Compound	Space group	System	Functional	Remark	Result
CSi2N4	P2_1/m, #11	+2% strain along the [010] axis, no transverse cell relaxation	MACE-MPA-0 (machine-learned potential)	-	energy relative to the unstrained cell 4.708 meV/atom; uniaxial stress, positive in tension 8.014 GPa
arsenic selenide	-	2D sheet, uniaxially strained in-plane by +2.4%, normal to a shortest lattice vector	MACE-MPA-0+D3(BJ) (machine-learned potential)	-	energy relative to the unstrained cell 1.086 meV/atom; uniaxial stress, positive in tension 0.408 N/m
La4Rh3	I-43d, #220	+0.5% isotropic strain within the (110) plane	MACE-MPA-0 (machine-learned potential)	-	energy relative to the unstrained cell 0.303 meV/atom; mean in-plane stress, positive in tension 0.368 GPa
Li6PBi	P-6m2	+0.75% biaxial strain in the (0001) plane	PBE	-	energy relative to the unstrained cell 0.551 meV/atom; mean in-plane stress, positive in tension 0.684 GPa
Os2P2NCl	Pc, #7	-1.5% uniaxial deformation along [010]	LDA	-	energy relative to the unstrained cell 4.033 meV/atom; uniaxial stress, positive in tension -6.293 GPa
GaAlSb2	C2/m, #12	+2% biaxial strain parallel to (001), zero out-of-plane strain	PBE	doubtful	energy relative to the unstrained cell 7.649 meV/atom
Al3P2As	Imm2, #44	+1.6% isotropic strain within the (001) plane	PET-MAD-S 1.6 (machine-learned potential)	-	energy relative to the unstrained cell 3.856 meV/atom; mean in-plane stress, positive in tension 1.788 GPa
GeSi5N8	I-4, #82	-3% strain along the [110] axis, no transverse cell relaxation	GFN1-xTB (tight binding)	-	energy relative to the unstrained cell 10.90 meV/atom; uniaxial stress, positive in tension -11.03 GPa